breakdown of CH3OH* into CH3* and OH* on an Ru(0001) surface carrying a preadsorbed F layer of 11.8 atoms per nm², 1.02 nm² cell by harmonic transition-state theory on r2SCAN+rVV10//rev-vdW-DF2 (remark: the same calculation in rev-vdW-DF2 missed its lab check on clean surfaces' barriers) -> log10(kf/s⁻¹) at 200 °C -13.2, log10(kf/s⁻¹) at 300 °C -8.7, log10(kf/s⁻¹) at 400 °C -5.5, lg(k_rev/s⁻¹) at 300 °C, site-normalised, unit coverages -0.6, log10 of the reactive sticking probability at 300 °C, assuming no blocking by the layer -13.2
elementary step *SiCl2F2 → *SiCl2F + *F on the Ni/Si-terminated (010) facet of NiSi in the cell setting with b < a < c by harmonic transition-state theory on r2SCAN+rVV10//rev-vdW-DF2 (remark: the same calculation in rev-vdW-DF2 missed its lab check on barriers; the path may rise further; only an estimate, as no saddle converged) -> log10(kf/s⁻¹) at 200 °C 3.6, log10(kf/s⁻¹) at 300 °C 5.1, log10(kf/s⁻¹) at 400 °C 6.2, lg(k_rev/s⁻¹) at 300 °C, site-normalised, unit coverages -4.4, log10 of the reactive uptake coefficient per gas-surface collision at T = 300 °C -7.9
reaction Al(dmap)(CH3)* → Al(CH3)* + dmap* on Al/Cu-terminated θ-CuAl2(101), dmap: 1-dimethylamino-2-propoxide by harmonic transition-state theory on r2SCAN+rVV10//rev-vdW-DF2 (remark: the same calculation in rev-vdW-DF2 missed its lab check on barriers) -> log10(kf/s⁻¹) at 200 °C -2.0, log10(kf/s⁻¹) at 300 °C 0.7, log10(kf/s⁻¹) at 400 °C 2.7, lg(k_rev/s⁻¹) at 300 °C, site-normalised, unit coverages 5.1
the reaction Rh(EtCp)(chd)* → Rh(cyclo[CH2CHCHCHCHCH])(EtCp)* + H* on Rh(111) precovered with 7.6 CO per nm², 1.57 nm² cell, chd: 1,3-cyclohexadiene by harmonic transition-state theory on optB88-vdW//rev-vdW-DF2 (remark: the same calculation in rev-vdW-DF2 missed its lab check on clean surfaces' barriers; may be too fast, as any rise to the separated fragments isn't counted) -> log10(kf/s⁻¹) at 200 °C 6.8, log10(kf/s⁻¹) at 300 °C 7.9, log10(kf/s⁻¹) at 400 °C 8.7
bond-breaking step that turns adsorbed RuO4 into adsorbed RuO3 plus oxygen adatom on Al/Ru-terminated RuAl(110) by harmonic transition-state theory on optB88-vdW//rev-vdW-DF2 (remark: the same calculation in rev-vdW-DF2 missed its lab check on barriers; it probably has a faster way to split; further bonds break past the saddle) -> log10(kf/s⁻¹) at 200 °C 10.4, log10(kf/s⁻¹) at 300 °C 11.0, log10(kf/s⁻¹) at 400 °C 11.4, lg(k_rev/s⁻¹) at 300 °C, site-normalised, unit coverages 10.6, log10 of the reactive uptake coefficient per gas-surface collision at T = 300 °C 0.0
bond scission in MoBr3* yielding MoBr2* + Br* on hexagonal MoSi2(10-11) terminated by Si atoms by harmonic transition-state theory on optB88-vdW//rev-vdW-DF2 (remark: the same calculation in rev-vdW-DF2 missed its lab check on barriers; the surface itself rearranges) -> log10(kf/s⁻¹) at 200 °C 7.9, log10(kf/s⁻¹) at 300 °C 8.8, log10(kf/s⁻¹) at 400 °C 9.3, lg(k_rev/s⁻¹) at 300 °C, site-normalised, unit coverages 5.1
MoBr4* → MoBr3* + Br* on Mo(110) precovered with 14.3 Al/nm², 1.12 nm² cell by harmonic transition-state theory on r2SCAN+rVV10//rev-vdW-DF2 (remark: the same calculation in rev-vdW-DF2 missed its lab check on clean surfaces' barriers; it may split as it lands; may be too fast, as any rise to the separated fragments isn't counted) -> log10(kf/s⁻¹) at 200 °C 9.8, log10(kf/s⁻¹) at 300 °C 10.3, log10(kf/s⁻¹) at 400 °C 10.6
reaction Ti(CH3CH(CH3)O)4* → Ti(CH3CH(CH3)O)3(CH3C(CH3)O)* + H* on Si-terminated C54-TiSi2(111) precovered with 7.7 Cl per nm², 1.82 nm² cell by harmonic transition-state theory on r2SCAN+rVV10//rev-vdW-DF2 (remark: the same calculation in rev-vdW-DF2 missed its lab check on clean surfaces' barriers; the surface itself rearranges; an adsorbed state may be short-lived; the layer rearranges into a higher form than its reference, and a lower one may exist; may include a further rebuilding of the surface; may be too fast, as any rise to the separated fragments isn't counted) -> log10(kf/s⁻¹) at 200 °C -3.5, log10(kf/s⁻¹) at 300 °C -1.1, log10(kf/s⁻¹) at 400 °C 0.6
the reaction IrF6* → IrF5* + F* on Ir(211) precovered with 7.3 NH per nm², 1.09 nm² cell by harmonic transition-state theory on optB88-vdW//rev-vdW-DF2 (remark: the same calculation in rev-vdW-DF2 missed its lab check on clean surfaces' barriers; includes a transfer of charge that depends on the cell, and is probably overstated; the layer rearranges into a higher form than its reference, and a lower one may exist; may be too fast, as any rise to the separated fragments isn't counted) -> log10(kf/s⁻¹) at 200 °C 2.8, log10(kf/s⁻¹) at 300 °C 4.3, log10(kf/s⁻¹) at 400 °C 5.5
the reaction AlCl3* → AlCl2* + Cl* on Al-terminated Al3Ti(110) precovered with 8.6 CH3 per nm², 1.4 nm² cell by harmonic transition-state theory on RPBE//rev-vdW-DF2 (remark: the surface itself rearranges; the layer rearranges into a lower form than its reference; an adsorbed state may be short-lived; the layer has a lower arrangement that the search missed; the barrier may be far too high, as the path may not begin at the reactant's lowest pose; counts from the reactant's rearranged layer; the top may be too high, as its layer is in a higher form than the reactant's; the layer is metastable; only an estimate, as no saddle converged; may be too fast, as any rise to the separated fragments isn't counted; the reactant is unbound in this method, so this means little) -> log10(kf/s⁻¹) at 200 °C -24.4, log10(kf/s⁻¹) at 300 °C -18.2, log10(kf/s⁻¹) at 400 °C -13.7
Ti5Si3(0001) surface reaction H2O(ad) + O(ad) → 2 OH(ad) (Si/Ti termination) by harmonic transition-state theory on optB88-vdW//rev-vdW-DF2 (remark: the same calculation in rev-vdW-DF2 missed its lab check on barriers; the program warned about an electronic state; an adsorbed atom has sunk below the surface; the barrier may be too low, as DFT didn't follow the whole path) -> lg(kf/s⁻¹) at 200 °C, site-normalised, unit coverages 3.0, lg(kf/s⁻¹) at 300 °C, site-normalised, unit coverages 4.5, lg(kf/s⁻¹) at 400 °C, site-normalised, unit coverages 5.6
surface reaction SiH2Cl2* → SiHCl2* + H* on silicon-terminated NbSi2(10-12) precovered with 7.8 CH3O/nm², 1.53 nm² cell by harmonic transition-state theory on r2SCAN+rVV10//rev-vdW-DF2 (remark: the same calculation in rev-vdW-DF2 missed its lab check on clean surfaces' barriers; the surface itself rearranges; an adsorbed state may be short-lived; it may split as it lands; the saddle has no imaginary mode on a rigid slab; the layer rearranges into a higher form than its reference, and a lower one may exist) -> log10(kf/s⁻¹) at 200 °C -4.9, log10(kf/s⁻¹) at 300 °C -2.3, log10(kf/s⁻¹) at 400 °C -0.4